Calculated properties

compound & symmetry & case & method & result \\
\hline
Al$_2$AsPO$_8$ & P222, orthorhombic & -2.4% biaxial strain in the (100) plane, other dimensions held & PBE0@PBE & computed bandgap 6.26 eV \\
PtCoNiAl & P4mm & on the lattice of TiCoNiAl & PW91 & magnetization M 0.37 μ_B/atom \\